Calculated properties

Compound, Space group, System, Theory, Remark, Result
V4Ru4Ni5 intermetallic, No. 87, "(1 0 0) surface plane, 9.2 Å film", HSE06, -, N(E) within ~0.2 eV of E_F 0.449 states/eV per atom
Au3Ag2Zn2 intermetallic, No. 12, "(0 0 1) surface plane, 12.6 Å film", r2SCAN, doubtful, N(E) within ~0.2 eV of E_F 0.288 states/eV per atom
Ti4AuIn3 intermetallic, No. 123, -, LDA, -, N(E) within ~0.2 eV of E_F 0.905 states/eV per atom
TaMo7 intermetallic, No. 166, "(10-10) surface plane, 6.4 Å film", HSE06, -, N(E) within ~0.2 eV of E_F 0.645 states/eV per atom
Hf4InC2As, No. 187, -, HSE06, -, N(E) within ~0.2 eV of E_F 0.326 states/eV per atom
W2Mo2Co intermetallic, No. 8, "(0 1 0) surface plane, 6.3 Å film", HSE06, -, N(E) within ~0.2 eV of E_F 0.572 states/eV per atom; spin polarization around the Fermi energy 3.03 %; maximum local spin moment 2.088 Bohr magnetons
Ca3Sn intermetallic, No. 194, "(0001) surface plane, 5.6 Å film", PBEsol, -, N(E) within ~0.2 eV of E_F 1.212 states/eV per atom
Au4InSn2 intermetallic, No. 55, "(0 1 0) surface plane, 5.2 Å film", PBEsol, doubtful, N(E) within ~0.2 eV of E_F 0.344 states/eV per atom
Au8AgZn6 intermetallic, No. 148, "(0001) surface plane, 10.6 Å film", r2SCAN, -, N(E) within ~0.2 eV of E_F 0.282 states/eV per atom
V3Ag2 intermetallic, No. 139, -, BEEF-vdW, -, N(E) within ~0.2 eV of E_F 0.811 states/eV per atom
Ir2In3 intermetallic, -, "(0001)-cut slab, about 11 Å thick, with Ga for the outermost In", optB88-vdW, -, N(E) within ~0.2 eV of E_F 0.504 states/eV per atom
AgCuNiSn intermetallic, No. 40, -, PBEsol, -, N(E) within ~0.2 eV of E_F 0.399 states/eV per atom
BiTeSe4, No. 2, -, r²SCAN+D3(BJ), -, N(E) within ~0.2 eV of E_F 0.508 states/eV per atom
Pd2AuZn6 intermetallic, No. 189, "(10-10) surface plane, 19.1 Å film", TM, -, N(E) within ~0.2 eV of E_F 0.343 states/eV per atom
NdCo2As2 (neodymium cobalt arsenide), No. 139, -, PBEsol, -, N(E) within ~0.2 eV of E_F 1.877 states/eV per atom; spin polarization around the Fermi energy 73.38 %; maximum local spin moment 3.050 Bohr magnetons
Pt4Pd4Bi intermetallic, No. 139, -, PBEsol, -, N(E) within ~0.2 eV of E_F 1.018 states/eV per atom